DFT results

ωB97M-V//ωB97X-D3(BJ) run on electron-attachment-induced OH loss from gas-phase MgCl(OH) giving MgCl⁻ (remark: not checked against measurements) finished: thermochemical onset at 0 K = 3.04 eV
B2GP-PLYP-D3(BJ)//ωB97X-D3(BJ) run on the gas-phase dissociative electron attachment e⁻ + ZrF2(OH)2 → ZrF2(OH)⁻ + OH (remark: not checked against measurements) finished: thermochemical onset at 0 K = 4.76 eV
CCSD(T)//ωB97X-D3(BJ) run on the gas-phase dissociative electron attachment e⁻ + SiH3(OPh) → SiH2(OPh)⁻ + H (remark: not checked against measurements) finished: thermochemical onset at 0 K = 2.22 eV
ωB97M-V//ωB97X-D3(BJ) run on gas-phase fragmentation of CF3CH2CHF2 into separated CHF2CH2⁺ (isomerized) and CF3⁻ ions by inelastic electron scattering, parent molecule: 1,1,1,3,3-pentafluoropropane (remark: not checked against measurements) finished: thermochemical onset at 0 K = 9.92 eV
PBE0-D3(BJ)//ωB97X-D3(BJ) run on the gas-phase dissociative ionization e⁻ + CF3CH2CHF2 → CHF2CH2CF2 + F⁺ + 2 e⁻, parent molecule: 1,1,1,3,3-pentafluoropropane finished: thermochemical onset at 0 K = 22.65 eV
PBE0-D3(BJ)//ωB97X-D3(BJ) run on gas-phase dissociative electron attachment e⁻ + ZrCl3(NEtMe) → ZrCl3⁻ + NEtMe (remark: not checked against measurements; a ground state's spin is unsure) finished: thermochemical onset at 0 K = 2.49 eV
ωB97M-V//ωB97X-D3(BJ) run on dissociative electron ionisation of an isolated AlCl2(NH3) molecule into AlCl(NH3)⁺, atomic chlorine and 2 outgoing electrons (remark: not checked against measurements) finished: thermochemical onset at 0 K = 10.88 eV
r2SCAN-D4//ωB97X-D3(BJ) run on ionizing collision of an electron with a free TaCl5(PH3) molecule producing TaCl4(PH3) + Cl⁺ + 2e (remark: not checked against measurements) finished: thermochemical onset at 0 K = 16.82 eV
PBE0-D3(BJ)//ωB97X-D3(BJ) run on gas-phase dissociative electron attachment e⁻ + SiCl3(OMe) → SiCl3 + OCH3⁻ (remark: not checked against measurements) finished: thermochemical onset at 0 K = 3.33 eV
PBE0-D3(BJ)//ωB97X-D3(BJ) run on dissociative electron ionisation of an isolated SiFBrI2 molecule into SiFI2⁺, atomic bromine and 2 outgoing electrons (remark: not checked against measurements) finished: thermochemical onset at 0 K = 11.37 eV
r2SCAN-D4//ωB97X-D3(BJ) run on the gas-phase dissociative ionization e⁻ + acnac → CH3NCCHC(O)CH3⁺ + CH3 + 2 e⁻, parent molecule: the neutral radical of the 4-methylamino-3-penten-2-onato ligand (remark: not checked against measurements) finished: thermochemical onset at 0 K = 9.52 eV
r2SCAN-D4//ωB97X-D3(BJ) run on gas-phase dissociative electron attachment e⁻ + Ge(vinyl)2 → Ge(vinyl) + C2H3⁻ (remark: not checked against measurements) finished: thermochemical onset at 0 K = 2.55 eV